Q: What does MACE-MPA-0 (machine-learned potential) give for ScVMnCo (space group P4mm) (remark: without LO-TO splitting)?
A: The highest optical phonon frequency at Γ is 241 1/cm.

Task: estimate the PBE result for the (11-20) face of NiAs-type SnCu (space group P63/mmc) (8.2-Å-thick slab).
Answer: E_vac − EF 4.47 eV

Q: What does r2SCAN give for NiAl2 (space group Immm)?
A: The DOS near EF (about ±0.2 eV) is 0.258 states/eV per atom and the mean magnitude of the group velocity on the Fermi surface is 7.850 10⁵ m/s.

Q: What does PBEsol give for Pb substituting for Nb (3-fold site) in Ta2NbN3 (space group P3) (1 in 6)?
A: The lattice parameter a is 5.240 Å, the c is 5.761 Å, the avg. dopant–NN distance (3 neighbors) is 2.319 Å and the change in average atomic volume is 1.709 %.